Formula; Symmetry; System; Method; Remark; γ_surf [J/m^2]
Ba6PtTi5O18; P3m1; (01-12) surface; r2SCAN+rVV10; may be polar; 1.5
bismuth platinate (Bi2Pt2O7); Fd-3m, no. 227; (1 1 1)-oriented surface; r²SCAN; may be polar; 1.2
Zr3SnO8; P-43m; (111) surface; r²SCAN; -; 1.3
InAsSe(1 5 0); Cmcm, no. 63; -; r2SCAN+rVV10; perhaps lowered by a distortion; 0.2
Ba2Ca2Al15(10-14); R-3m, no. 166; -; r²SCAN; -; 0.7
Pd5Te2(0 0 1); C2/m, no. 12; -; r²SCAN; -; 0.8
Li12Ag6In(11-20); R-3, no. 148; -; r²SCAN; -; 0.7
Sr8Cr7WO32(-1 1 1); P1, no. 1; treated as non-magnetic; r²SCAN; -; 0.4
TlMo3Se3(11-20); P63/m, no. 176; -; r²SCAN; -; 0.2
Heusler LiAg2Sn(1 1 1); -; -; r²SCAN; -; 0.7
Li2PdO3; C2/m; (10-1) surface; r2SCAN+rVV10; -; 1.5
Pd5Au2Ga; I4/mmm; (114) surface; r²SCAN; -; 1.3
cubic iron monogermanide(1 1 1); -; -; r²SCAN; -; 1.3
Rh6CuIn3Ga2; Cmmm; (100) surface; r²SCAN; -; 1.6
BaPd2Bi2(0 1 3); P21/m, no. 11; -; r²SCAN; -; 0.6
CuGeON(0 1 1); Pmc21, no. 26; -; r2SCAN+rVV10; may be polar; 1.2